Calculated properties

Q: What does r2SCAN ΔSCF on r2SCAN+rVV10 geometries give for a Mo atom (bonded to O and 4 Cl, and to O of the surface) of intact adsorbed MoOCl4 on clean anatase-TiO2(101) slab (coverage 0.86 per nm²) (remark: not checked against measurements; partly dissociated, with a bond stretched by over 18%; at best metastable, as a reacted form is lower; less sure for a transition metal in a compound)?
A: The ΔEIS(Mo 3d5/2) relative to Mo bonded to O and 4 Cl in gaseous MoOCl4 is -0.19 eV.

Q: What does r2SCAN ΔSCF on r2SCAN+rVV10 geometries give for a Mo atom (bonded to 2 O and 2 Cl, and to O and F of the surface) of intact adsorbed MoO2Cl2 on fluorinated wurtzite ZnO(10-10), with 11.9 F per nm² (coverage 0.75 per nm²) (remark: not checked against measurements; the surface is metastable, as it has a lower form; partly dissociated, with a bond stretched by over 18%; at best metastable, as a reacted form is lower; a bond of the surface opens; functionals disagree widely; less sure for a transition metal in a compound)?
A: The ΔE_initial(Mo 3d5/2) relative to Mo bonded to 2 O and 2 Cl in MoO2Cl2(g) is 1.48 eV.